DFT results

crystal & symmetry & method & electric field gradient Vzz at Sn [×10²¹ V/m²] & ηQ(Sn) \\
\hline
Cu4SnS4 & Pnma & r2SCAN & -1.71 & 0.23 \\